Computed values

one Ir_Si substitutional defect at 4.5 Å depth under the h-MoSi₂(101̄1) surface with Si termination by rev-vdW-DF2 -> Δz of Ir from the topmost clean-surface atoms (positive outward) -4.52 Å, Ir displacement from the ideal lattice site 0.05 Å, shortest Ir–Si distance 2.49 Å, shortest Ir–Mo distance 2.67 Å, Bader charge of the iridium atom -1.17 e, maximal displacement magnitude among host atoms 0.16 Å
substitutional Ir at the Co site 0.9 Å below the Co/Si-terminated CoSi(100) surface by rev-vdW-DF2 -> Δz of Ir from the topmost clean-surface atoms (positive outward) -0.78 Å, Ir displacement from the ideal lattice site 0.08 Å, shortest Ir–Si distance 2.41 Å, shortest Ir–Co distance 2.73 Å, Bader charge of the iridium atom -1.46 e, maximal displacement magnitude among host atoms 0.15 Å
Ir-substituted NbSi₂(101̄2) (Si-terminated, one Si → Ir, site depth 4.1 Å) by rev-vdW-DF2 -> Δz of Ir from the topmost clean-surface atoms (positive outward) -3.96 Å, Ir displacement from the ideal lattice site 0.17 Å, shortest Ir–Si distance 2.49 Å, shortest Ir–Nb distance 2.64 Å, Bader charge of the iridium atom -1.23 e, maximal displacement magnitude among host atoms 0.23 Å